## AgCo(11-20) surface in #187, film 6.8 angstroms in thickness
PET-OMat-S (machine-learned potential) results
surface energy: 1.0 J/m2

## ZnCdS2(11-20) surface in #156, film 5.9 angstroms in thickness
HSE06@PBE results
computed band gap: 3.3 eV

## WMoSi4 in C2/m
optB88-vdW results
density of states within about 0.2 eV of the Fermi level: 0.085 states/eV per atom

## AlGa3InSb5 in #8, Sn incorporated on the Sb sublattice (Sn(Sb)) (next to 1 Ga and 3 In), 1 of 15 replaced
SevenNet-l3i5 (machine-learned potential) results
substitution energy: 0.3 eV

## chloromagnesite (MgCl2), nanosheet, 2 ML
HSE06 results
computed band gap: 7.4 eV
experiment: bulk MgCl2 (R-3m): band gap 9.2 eV

## Sn2HgAu9(100) surface in #5, film 4.4 angstroms in thickness
r²SCAN results
work function: 4.7 eV

## Al2Mg in #63, neutral Mg-site vacancy (V(Mg)), supercell of 36 atoms, under aluminum-rich conditions
PBE results
defect formation energy: 0.7 eV

## GaCuS2(100) surface in #31, film 5.7 angstroms in thickness
r²SCAN+D3(BJ)-ATM results
electron affinity: 4.3 eV

## Al2GaInN4 in #6, Mg incorporated on the Al sublattice (Mg(Al)) (site 2 of 2), 1 of 8 replaced
rSCAN results
computed widest gap near the Fermi level: 2.074 eV
computed gap between filled and empty levels: 0.000 eV

## V2LuYO8 in #119
PET-MAD-S 1.6+D3(BJ) (machine-learned potential) results
elastic constant C44: 48.79 GPa

## Janus SnSSe, nanosheet, thickness 1 layer
PBE+D3(BJ) results
remark: doubtful
ionization energy: 6.0 eV

## zinc-blende HgSe in F-43m, (110) surface, 11.1 Å film
HSE06 results
electron affinity: 4.9 eV

## MoSTe, neutral Te-on-S antisite in a sheet, 36-atom cell, from the pure elements
PBEsol results
remark: doubtful: it includes the strain energy of another functional's geometry
defect formation energy: 0.6 eV

## Ta3GeSi5 in C2, (001) surface, 6.6 Å film
PBEsol results
density of states within about 0.2 eV of the Fermi level: 0.810 states/eV per atom

## NiPdSi2(110) surface in #99, film 9.1 angstroms in thickness
PBE results
work function: 4.7 eV

## Al2SeS, As substituting for S in a sheet, 1 in 8
HSE06@PBE results
computed widest gap near the Fermi level: 1.352 eV
computed gap between filled and empty levels: 0.991 eV
net spin moment of the cell: 1 μB
largest spin moment on one atom: 0.194 μB

## TaLuO4(010) surface in #7, film 10.2 angstroms in thickness
PBE results
ionization energy: 7.1 eV

## PtTaSi2(100) surface in #31, film 7.0 angstroms in thickness
revPBE results
electron affinity: 4.4 eV

## Al4GaP4As(11-20) surface in #160, film 7.8 angstroms in thickness
PBEsol results
remark: doubtful: the cell isn't fully relaxed
surface energy: 0.9 J/m2

## Cd2SSe(11-20) surface in #166, film 7.9 angstroms in thickness
revPBE results
ionization energy: 5.1 eV

## MoW2Ge2Si4 in #42
PBEsol results
lowest optical phonon at the zone centre (negative if imaginary): 120.6 cm⁻¹

## AuSn2Sb2 in Aea2
SevenNet-l3i5 (machine-learned potential) results
lowest optical phonon at the zone centre (negative if imaginary): 15.81 cm⁻¹

## AlInSb2 in #156, Zn incorporated on the In sublattice (Zn(In)), Zn doping level: 25%
LAK results
computed widest gap near the Fermi level: 0.910 eV
computed gap between filled and empty levels: 0.000 eV

## HfMgB4 in #47, neutral H interstitial (H(i)), pure-element reservoirs, 24-atom supercell
PBEsol results
defect formation energy: 0.9 eV

## In2PAs in #156
PBE+D3(BJ) results
remark: doubtful: it includes the strain energy of another functional's geometry
energy of formation: -0.2 eV/atom

## C15 Pt2Ca, neutral B interstitial (B(i)), supercell of 24 atoms, under calcium-rich conditions
PBE results
defect formation energy: 1.7 eV

## VGaC2 in #186
PBEsol results
mean electron mass: 0.64 m_e

## diamond (C), (111) surface, 16.5 Å film with H-terminated surfaces
PBE0@PBE results
electron affinity: 0.5 eV

## alpha-GeTe in R3m, (11-20) surface, 4.2 Å film
r²SCAN results
ionization energy: 4.7 eV

## NbTiCN in #156, B incorporated on the C sublattice (B(C)), B doping level: 11.1%
r²SCAN results
density of states within about 0.4 eV of the Fermi level: 0.600 states/eV per atom

## B2CTe in #156, nanosheet, 5 ML
r²SCAN results
computed band gap: 0.0 eV

## WMoO6 in P4mm, Ta substituting for W, 1 in 4
SCAN results
remark: doubtful: the cell's symmetry or starting geometry may have kept it from a lower structure
computed widest gap near the Fermi level: 0.771 eV
computed gap between filled and empty levels: 0.000 eV